formula, space group, system, method, remark, energy of cleavage [J/m2]
1T-hafnium diselenide, "P-3m1, no. 164", "sheet, 2 layers", LDA, -, 0.23
beta-vanadium pentoxide, -, "sheet, 1 layer", PBE+D3(BJ), -, 0.35
rhombohedral antimony selenide, -, "sheet, 1 layer", SevenNet-l3i5+D3(BJ) (machine-learned potential), -, 0.45
HfSeTe, "P3m1, no. 156", "sheet, 5 layers", PBE+D3(BJ), -, 0.48
1T-platinum diselenide, "P-3m1, no. 164", "sheet, 5 layers", PBE+D3(BJ), -, 0.74
GaAlCl6, "C2, no. 5", "sheet, 2 layers", PBE+D4, -, 0.20
Hf2PS2Cl, "Pm, no. 6", "sheet, 1 layer", PBE+D3(BJ), -, 0.39
SnSSe, "P3m1, no. 156", "sheet, 2 layers", PBE+D3(BJ), -, 0.33
TaHfTe4, "P2/m, no. 10", "sheet, 1 layer", r2SCAN+D3(BJ), -, 0.41
alpha-molybdenum trioxide, "Pnma, no. 62", "sheet, 2 layers", vdW-DF-C09, -, 0.47
2H-WSSe, -, "sheet, 2 layers", LDA, -, 0.25
Mo2TiWTe8, "Pm, no. 6", "sheet, 2 layers", PBE+D3(BJ), -, 0.70
Mo2S2SeTe, Cm, "sheet, 2 layers", PET-OMat-S+D3(BJ) (machine-learned potential), -, 0.60
Sn2TiS4Se2, "Cm, no. 8", "sheet, 1 layer", r2SCAN+rVV10, -, 0.27
4H-cadmium iodide, -, "sheet, 3 layers", r2SCAN+D3(BJ), -, 0.20
tin monoxide, "Pmn21, no. 31", "sheet, 3 layers", PBE+D3(BJ), -, 0.42
Td-tungsten ditelluride, -, "sheet, 1 layer", PBE+D3(BJ), -, 0.57
InSb3Te6, "Cm, no. 8", "sheet, 2 layers", PBE+D3(BJ), -, 0.48
MoWSe4, "Pmmn, no. 59", "sheet, 1 layer", optB88-vdW, -, 0.41
Sn2S3Se, "Pm, no. 6", "sheet, 1 layer", PBEsol+D3(BJ), doubtful: it includes the strain energy of another functional's geometry, 0.62
Ga2SeS, P-3m1, "sheet, 3 layers", PET-OMAD-S+D3(BJ) (machine-learned potential), -, 0.48
Bi3SbTe6, "Pm, no. 6", "sheet, 1 layer", r2SCAN+rVV10, -, 0.29
SnZrTe4, "P2/m, no. 10", "sheet, 2 layers", PBE+D3(BJ), -, 0.48
MoWTe4, "Pmn21, no. 31", "sheet, 1 layer", PBE+D3(BJ), -, 0.57